According to r²SCAN+U, rhombohedral cuprous ferrite has a smallest energy separation to the next band among states near the valence band maximum of 0.00 eV, a hole effective mass in the lightest direction of 2.80 m0, a maximum eigenvalue of the hole effective-mass tensor of 8.94 m0 and a vertical energy spacing from the valence band edge to the next band below of 0.66 eV.

According to Boltzmann equation in r²SCAN, niobium oxyphosphate (NbO(PO4)) [Imm2] (temperature: 600) has a r2SCAN direction-averaged lattice thermal conductivity κ_L at 600 K of 4.6 W/(m·K), a lattice thermal conductivity along the least conductive direction at 600 K (BTE, r2SCAN) of 3.83 W/(m·K), a highest-to-lowest directional ratio of lattice thermal conductivity κ_l at 600 K obtained by solving the BTE with r2SCAN force constants of 1.34, an average frequency-normalised phonon linewidth at 600 K (Boltzmann transport, r2SCAN) of 3.1 % and a relative coherence contribution to the lattice thermal conductivity at 600 K (BTE, r2SCAN) of 8 %.